DFT results

Q: What does r2SCAN meta-GGA give for rhombohedral AgTlO₂(0001) surface [R3̄m, #166] (terminated by a half layer of Ag, with O beneath)?
A: The isotropic part of the surface stress tensor (positive for tension) is 0.2 N/m.

Q: What does r2SCAN+rVV10 give for the (103) surface of chalcopyrite CdSnP2 [I-42d] (ending in half a plane of P over Sn, P and Cd)?
A: The isotropic part of the surface stress tensor (positive for tension) is 1.0 N/m.

Q: What does r2SCAN meta-GGA give for monoclinic Sc₃Se₄(100) surface [C2/m, #12] (terminated by a half layer of Sc, with 2 Se beneath)?
A: The isotropic part of the surface stress tensor (positive for tension) is -0.4 N/m.

Q: What does r2SCAN meta-GGA give for the (10-10) surface of Sc3IrZn3Ge2 [P-62m] (ending in Sc over Ge)?
A: The isotropic part of the surface stress tensor (positive for tension) is 0.7 N/m.

Task: estimate the r2SCAN+rVV10 result for orthorhombic SnHgCu₂Se₄(100) surface [Pmn2₁, #31] (terminated by a half layer of Cu₂Se₂, with HgSnSe₂, Cu₂Se₂ and HgSnSe₂ beneath).
Answer: isotropic part of the surface stress tensor (positive for tension) 0.4 N/m

Q: What does r2SCAN+rVV10 give for monoclinic ScBiSe₃(001) surface [P2₁/m, #11] (Se-terminated, with Bi beneath)?
A: The isotropic part of the surface stress tensor (positive for tension) is 0.5 N/m.

Q: What does r2SCAN meta-GGA give for the (111) surface of cubic Laves phase YCo2 [Fd-3m] (ending in half a plane of Co over Y)?
A: The isotropic part of the surface stress tensor (positive for tension) is 3.1 N/m.

Q: What does r2SCAN meta-GGA give for fcc In(110) surface (In-terminated, with In beneath)?
A: The isotropic part of the surface stress tensor (positive for tension) is 0.5 N/m.

Task: estimate the r2SCAN+rVV10 result for monoclinic InZnAgTe₃(010) surface [Cm, #8] (InZnAgTe3-terminated, with InZnAgTe3 beneath).
Answer: isotropic part of the surface stress tensor (positive for tension) 0.4 N/m

Q: What does r2SCAN+rVV10 give for monoclinic CsSbS₂(110) surface [P2₁/c, #14] (Cs-terminated, with S beneath)?
A: The isotropic part of the surface stress tensor (positive for tension) is 0.1 N/m.

Task: estimate the r2SCAN meta-GGA result for NiAs-type PdTe(0001) surface (terminated by a half layer of Te, with Pd beneath).
Answer: isotropic part of the surface stress tensor (positive for tension) 1.5 N/m

Task: estimate the r2SCAN+rVV10 result for orthorhombic BPS₄(010) surface [I222, #23] (terminated by 2 S, with BP beneath).
Answer: isotropic part of the surface stress tensor (positive for tension) 0.0 N/m

Q: What does r2SCAN+rVV10 give for monoclinic GaZnAgTe₃(010) surface [Cm, #8] (GaZnAgTe3-terminated, with GaZnAgTe3 beneath)?
A: The isotropic part of the surface stress tensor (positive for tension) is 0.5 N/m.

Task: estimate the r2SCAN+rVV10 result for β-GeSe₂(011) surface (terminated by 2 Se, with Se, Se, Ge and 2 Ge beneath).
Answer: isotropic part of the surface stress tensor (positive for tension) 0.0 N/m

Q: What does r2SCAN meta-GGA give for triclinic Re₃MgLa₅O₁₆(001) surface [P1̄, #2] (terminated by a half layer of La, with O beneath)?
A: The isotropic part of the surface stress tensor (positive for tension) is -0.4 N/m.

Task: estimate the r2SCAN+rVV10 result for triclinic C₂₆H₃₆Cd₂N₂S₆(1̄11) surface [P1̄, #2] (terminated by H (out of HS), with H, C (out of CH), a half layer of H, H (out of CH), H₂S, C, S (out of HS) and CdNH₂ beneath).
Answer: isotropic part of the surface stress tensor (positive for tension) 0.0 N/m

Task: estimate the r2SCAN meta-GGA result for orthorhombic ordered Hg₀.₂₅Zn₀.₇₅S(110) surface [Pmn2₁, #31] (HgS-terminated, with ZnS beneath).
Answer: isotropic part of the surface stress tensor (positive for tension) 0.0 N/m

Q: What does r2SCAN meta-GGA give for orthorhombic GaRh₂La₂(110) surface [Cmce, #64] (terminated by a half layer of Ga, with LaRh beneath)?
A: The isotropic part of the surface stress tensor (positive for tension) is 1.0 N/m.

Task: estimate the r2SCAN meta-GGA result for the (101) surface of HoCo2Si2 [I4/mmm] (ending in half a plane of Ho over Co).
Answer: isotropic part of the surface stress tensor (positive for tension) 0.5 N/m

Q: What does r2SCAN meta-GGA give for tetragonal ScCaS₂F(001) surface [P4/nmm, #129] (S-terminated, with Sc beneath)?
A: The isotropic part of the surface stress tensor (positive for tension) is 2.4 N/m.

Q: What does r2SCAN meta-GGA give for monoclinic Pt₆Si₅(001) surface [P2₁/m, #11] (Pt-terminated, with PtSi beneath)?
A: The isotropic part of the surface stress tensor (positive for tension) is 1.6 N/m.

Q: What does r2SCAN meta-GGA give for tetragonal BiAgF₄(112) surface [I4₁/amd, #141] (F-terminated, with F and AgBi beneath)?
A: The isotropic part of the surface stress tensor (positive for tension) is 0.9 N/m.

Task: estimate the r2SCAN meta-GGA result for the (100) surface of NiAsS [P213] (ending in AsS over 2 Ni).
Answer: isotropic part of the surface stress tensor (positive for tension) 2.6 N/m

Task: estimate the r2SCAN+rVV10 result for the (110) surface of Ga2SbAs [I-42d] (ending in Ga over SbAs).
Answer: isotropic part of the surface stress tensor (positive for tension) 0.6 N/m